Calculated properties

bare W(110) surface, intact adsorbed Hf(NEtMe)4, adsorbed at a surface density of 0.67 × 10¹⁴ per cm²
functional: r2SCAN on r2SCAN+rVV10 geometries
surface work function in the presence of the adsorbate: 3.23 eV

bare Cu(100), reacted InMe3 (split into CH3In (on Cu) and 2 × CH3 (on Cu)), coverage 0.99 per nm²
functional: r2SCAN on r2SCAN+rVV10 geometries
remark: other products may be lower
surface work function in the presence of the adsorbate: 3.98 eV

bare θ-TaN(0001), ending in Ta, reacted HCOOH (split into CH2O (on Ta) and O (on Ta)), adsorbed at a surface density of 1.12 × 10¹⁴ per cm²
functional: r2SCAN on r2SCAN+rVV10 geometries
remark: the surface is metastable, as it has a lower form; other products may be lower
surface work function in the presence of the adsorbate: 4.78 eV

TiN(111) slab capped by a complete layer of NH in place of the next N plane, intact adsorbed BF3, adsorbed at a surface density of 1.08 × 10¹⁴ per cm²
functional: r2SCAN on r2SCAN+rVV10 geometries
remark: an idealized termination
surface work function in the presence of the adsorbate: 4.37 eV